When the Σ3 (111)[1-10] symmetric tilt grain boundary (coherent twin) in fcc Ir is calculated with PBEsol + spin-orbit coupling + Landauer transport (remark: the same calculation in r2SCAN missed its lab check), the resistance–area product (RA) is 0.139 fΩ m², the mean electron reflection probability is 20.1 % and the ballistic Landauer conductance per unit area is 1.450 ×10¹⁵ S/m².

When the Ru(0001)/TiN(111)/Ru(0001) junction with an 7-atomic-plane, N-terminated rock-salt TiN spacer between hcp Ru electrodes (bottom/middle/top, surface cell ratio 9:7:9, ε_max = 1.6%, in-plane rotation of close-packed rows between adjacent crystals 19° (lower interface), 19° (upper interface)) is calculated with r2SCAN + Landauer transport (remark: this method missed its lab check on sharp joins of pure metals; an idealized interface), the resistance–area product (RA) is 1.97 fΩ m², the mean electron reflection probability is 77.1 % and the ballistic Landauer conductance per unit area is 0.3909 ×10¹⁵ S/m².

When the θ-CuAl2(110)/C (8.2 nm⁻²)/θ-CuAl2(110) junction with Al termination below and Al2 termination above (bottom layer named first, in-plane close-packed directions parallel) is calculated with PBEsol + Landauer transport (remark: the same calculation in r2SCAN missed its lab check on sharp joins of pure metals; an idealized interface; a lower structure may exist), the resistance–area product (RA) is 2.56 fΩ m², the mean electron reflection probability is 70.2 % and the ballistic Landauer conductance per unit area is 0.2744 ×10¹⁵ S/m².

We ran LAK + Landauer transport on the (307)[010] symmetric tilt grain boundary in C11b WSi2 (remark: the same calculation in r2SCAN missed its lab check on pure metals' clean boundaries; sensitive to the cell, as the crystal has few channels) and found that its resistance–area product (RA) is 8.14 fΩ m², its mean electron reflection probability is 54.8 % and its ballistic Landauer conductance per unit area is 0.06724 ×10¹⁵ S/m².

When the antiphase boundary on (1 1 1) with displacement vector 1/2[1 -1 0] in L12 Al3Lu is calculated with LAK + Landauer transport (remark: the same calculation in r2SCAN missed its lab check on pure metals' clean boundaries), the resistance–area product (RA) is 1.21 fΩ m², the mean electron reflection probability is 39.6 % and the ballistic Landauer conductance per unit area is 0.3263 ×10¹⁵ S/m².

We ran LAK + Landauer transport on the bcc Mo(110) / about 10 Å of melt-quenched TaN / fcc Cu(111) junction (the lowest in energy of 3 small samples, listed from the bottom up, matched at 11:14 surface cells, strained by up to 1.7%, each crystal's close-packed rows turned from the last one's by 4°) (remark: the same calculation in r2SCAN missed its lab check on sharp joins of pure metals; a learned potential made the glass) and found that its resistance–area product (RA) is 4.76 fΩ m², its average electron reflection coefficient, incident from the bottom Mo is 84.0 %, its ⟨R⟩ for electrons impinging from the top Cu lead is 84.2 % and its ballistic Landauer conductance per unit area is 0.1765 ×10¹⁵ S/m².

We ran LAK + Landauer transport on a junction of two Si-terminated CaF2-type CoSi2(111) electrodes separated by a layer of O with an areal density of 3.3 atoms nm⁻² (sequence from the lowest layer up, close-packed rows parallel, top and bottom leads aligned) (remark: the same calculation in r2SCAN missed its lab check on sharp joins of pure metals; an idealized interface; may not be converged; a lower structure may exist) and found that its resistance–area product (RA) is 1.67 fΩ m², its mean electron reflection probability is 57.8 % and its ballistic Landauer conductance per unit area is 0.3466 ×10¹⁵ S/m².

We ran r2SCAN + Landauer transport on fcc iridium(111) electrodes sandwiching roughly 15 Å of melt-quenched TaN (mean of 3 small samples, listed from the bottom up, close-packed rows parallel, the two leads twinned) (remark: this method missed its lab check on sharp joins of pure metals; a learned potential made the glass) and found that its resistance–area product (RA) is 7.08 fΩ m².

We ran PBEsol + Landauer transport on the fcc Rh(111) / 6 atomic planes of rock-salt TiN(001) / fcc Rh(111) junction (listed from the bottom up, matched at 16:11:16 surface cells, strained by up to 1.6%, each crystal's close-packed rows turned from the last one's by 4° then 4°, the two leads twinned) (remark: the same calculation in r2SCAN missed its lab check on sharp joins of pure metals; an idealized interface; its magnetic state is unsure) and found that its resistance–area product (RA) is 3.81 fΩ m², its mean electron reflection probability is 89.4 % and its ballistic Landauer conductance per unit area is 0.2347 ×10¹⁵ S/m².

We ran LAK + Landauer transport on the Os2Al3-type Ru2Al3(110) / 4 atomic planes of hcp Ru(0001) / Os2Al3-type Ru2Al3(110) junction (listed from the bottom up, matched at 3:15:3 surface cells, strained by up to 2.3%, each crystal's close-packed rows turned from the last one's by 25° then 25°) (remark: the same calculation in r2SCAN missed its lab check on sharp joins of pure metals; an idealized interface) and found that its resistance–area product (RA) is 3.45 fΩ m², its mean electron reflection probability is 63.9 % and its ballistic Landauer conductance per unit area is 0.1854 ×10¹⁵ S/m².

When the (210) twin boundary in C54 TiSi2 (with a the shortest axis and c the longest) is calculated with r2SCAN + Landauer transport (remark: this method missed its lab check on pure metals' clean boundaries), the resistance–area product (RA) is 2.24 fΩ m², the mean electron reflection probability is 59.8 % and the ballistic Landauer conductance per unit area is 0.2672 ×10¹⁵ S/m².

When the Ta-terminated rock-salt TaN(111) / Al-terminated θ-CuAl2(110) junction (bottom-to-top order, 7:3 surface-cell match, maximum strain 1.6%, 17° twist between close-packed rows of successive crystals) is calculated with LAK + Landauer transport (remark: the same calculation in r2SCAN missed its lab check on sharp joins of pure metals; an idealized interface; may not be converged; a lower structure may exist), the resistance–area product (RA) is 2.63 fΩ m², the mean electron reflection coefficient for incidence from the bottom TaN layer is 82.8 %, the mean backscattering probability for electrons from the upper CuAl2 is 67.5 % and the ballistic Landauer conductance per unit area is 0.2857 ×10¹⁵ S/m².

We ran PBEsol + Landauer transport on the (111)-oriented Al3Sc–B–Al3Sc sandwich with AuCu3-type leads and 8.1 interlayer atoms per nm² (sequence from the lowest layer up, close-packed rows parallel, top and bottom leads aligned) (remark: the same calculation in r2SCAN missed its lab check on sharp joins of pure metals; an idealized interface; a lower structure may exist) and found that its resistance–area product (RA) is 1.71 fΩ m², its mean electron reflection probability is 48.0 % and its ballistic Landauer conductance per unit area is 0.2813 ×10¹⁵ S/m².

When the fcc Rh Σ17[1-10](223) symmetric tilt GB is calculated with PBEsol + Landauer transport (remark: the same calculation in r2SCAN missed its lab check), the resistance–area product (RA) is 0.374 fΩ m², the mean electron reflection probability is 45.5 % and the ballistic Landauer conductance per unit area is 1.219 ×10¹⁵ S/m².

We ran LAK + Landauer transport on the TaN(111)/Cu(111) contact (N-terminated rock-salt TaN, fcc Cu) (bottom-to-top order, 9:13 surface-cell match, maximum strain 1.2%, 14° twist between close-packed rows of successive crystals) (remark: the same calculation in r2SCAN missed its lab check on sharp joins of pure metals; an idealized interface) and found that its resistance–area product (RA) is 2.73 fΩ m², its mean electron reflection coefficient for incidence from the bottom TaN layer is 82.9 %, its ⟨R⟩ for electrons impinging from the top Cu lead is 74.1 % and its ballistic Landauer conductance per unit area is 0.2881 ×10¹⁵ S/m².

When the MnP-type RhSi 78° (1 -3 -1)/(-4 2 -1) asymmetric GB is calculated with r2SCAN + Landauer transport (remark: this method missed its lab check on pure metals' clean boundaries; a lower structure may exist), the resistance–area product (RA) is 5.13 fΩ m², the 1 − T̄ for electrons incident from the (1 -3 -1) grain (T̄ = mean transmission probability) is 70.5 %, the 1 − T̄ for electrons incident from the (-4 2 -1) grain (T̄ = mean transmission probability) is 56.3 % and the ballistic Landauer conductance per unit area is 0.1236 ×10¹⁵ S/m².

We ran LAK + Landauer transport on the interface between fcc Ir(111) and CsCl-type RuAl(110) (bottom → top, 15:8 surface cells, ε_max = 1.7%, close-packed rows ∥) (remark: the same calculation in r2SCAN missed its lab check on sharp joins of pure metals; an idealized interface) and found that its resistance–area product (RA) is 1.25 fΩ m², its average electron reflection coefficient, incident from the bottom Ir is 71.0 %, its mean backscattering probability for electrons from the upper RuAl is 60.9 % and its ballistic Landauer conductance per unit area is 0.5282 ×10¹⁵ S/m².

We ran r2SCAN + Landauer transport on the Ir2Si-terminated MnP-type IrSi(101) / 2.4 O atoms per nm² / Ir2Si-terminated MnP-type IrSi(101) junction (listed from the bottom up, close-packed rows parallel, the two leads aligned) (remark: this method missed its lab check on sharp joins of pure metals; an idealized interface; may not be converged) and found that its resistance–area product (RA) is 6.90 fΩ m², its mean electron reflection probability is 62.9 % and its ballistic Landauer conductance per unit area is 0.09119 ×10¹⁵ S/m².

We ran PBEsol + Landauer transport on the (102)[010] symmetric tilt grain boundary in C11b MoSi2 (remark: the same calculation in r2SCAN missed its lab check on pure metals' clean boundaries; a lower structure may exist; sensitive to the cell, as the crystal has few channels) and found that its resistance–area product (RA) is 12.8 fΩ m², its mean electron reflection probability is 66.1 % and its ballistic Landauer conductance per unit area is 0.05159 ×10¹⁵ S/m².

We ran PBEsol + Landauer transport on the hcp Ru(0001) / 7.3 F atoms per nm² / CsCl-type NiAl(110) junction (listed from the bottom up, matched at 13:7 surface cells, strained by up to 1.1%, close-packed rows parallel) (remark: the same calculation in r2SCAN missed its lab check on sharp joins of pure metals; an idealized interface; a lower structure may exist) and found that its resistance–area product (RA) is 1.99 fΩ m², its average electron reflection coefficient, incident from the bottom Ru is 78.5 %, its mean backscattering probability for electrons from the upper NiAl is 65.1 % and its ballistic Landauer conductance per unit area is 0.3611 ×10¹⁵ S/m².

We ran r2SCAN + Landauer transport on the Cu(111)/Ir(111) interface between fcc Cu and fcc Ir (listed from the bottom up, coherent, strained by up to 3.8%, close-packed rows parallel) (remark: this method missed its lab check; an idealized interface) and found that its resistance–area product (RA) is 0.431 fΩ m², its average electron reflection coefficient, incident from the bottom Cu is 20.0 %, its ⟨R⟩ for electrons impinging from the top Ir lead is 56.2 % and its ballistic Landauer conductance per unit area is 0.8831 ×10¹⁵ S/m².

We ran PBEsol + Landauer transport on the Σ73 (661)[1-10] symmetric tilt grain boundary in fcc Cu (remark: the same calculation in r2SCAN missed its lab check; may include another fault beside the boundary) and found that its resistance–area product (RA) is 0.161 fΩ m², its mean electron reflection probability is 15.8 % and its ballistic Landauer conductance per unit area is 0.9848 ×10¹⁵ S/m².

We ran LAK + Landauer transport on the fcc Rh(111) / 1 atomic plane of bcc Ta(110) / fcc Rh(111) junction (listed from the bottom up, matched at 11:9:11 surface cells, strained by up to 0.4%, each crystal's close-packed rows turned from the last one's by 5° then 5°, the two leads twinned) (remark: the same calculation in r2SCAN missed its lab check on sharp joins of pure metals; an idealized interface) and found that its resistance–area product (RA) is 1.08 fΩ m², its mean electron reflection probability is 70.7 % and its ballistic Landauer conductance per unit area is 0.6523 ×10¹⁵ S/m².

We ran r2SCAN + Landauer transport on the MnP-type NiSi(010) / 4 atomic planes of hcp Ti(0001) / bcc W(110) junction (bottom/middle/top, surface cell ratio 3:12:13, ε_max = 2.9%, in-plane rotation of close-packed rows between adjacent crystals 13° (lower interface), 0° (upper interface)) (remark: this method missed its lab check on sharp joins of pure metals; an idealized interface) and found that its resistance–area product (RA) is 4.78 fΩ m², its mean electron reflection coefficient for incidence from the bottom NiSi layer is 73.1 %, its ⟨R⟩ for electrons impinging from the top W lead is 81.2 % and its ballistic Landauer conductance per unit area is 0.1612 ×10¹⁵ S/m².